Computed values

According to TASK, interstitial O near the interface of amorphous HfO2 on amorphous InGaZn4O7 (0.1 Å into the amorphous InGaZn4O7 from interface 2, bonded to 2 O at charge +2, bonded to 1 Ga + 1 Hf + 1 Zn at charge -2) (remark: one site in one model; the glass itself may hold the carrier; not converged with the cell's size; the same calculation in HSE06 missed its lab check) has a trap energy ET − EV for the 0/-2 transition, with respect to the a-InGaZn4O7 valence band of 0.64 eV.

According to HISS, interstitial O near the interface of amorphous Al2O3 on amorphous InGaZn4O7 (0.1 Å into the amorphous Al2O3 from interface 1, bonded to 2 O at charge +2, bonded to 2 Al + 3 Zn at charge -2) (remark: one site in one model; a metastable level in HSE06; not converged with the cell's size; its depth differs with its charge; the same calculation in HSE06 missed its lab check) has a trap energy ET − EV for the +2/+1 transition, with respect to the a-InGaZn4O7 valence band of 1.99 eV.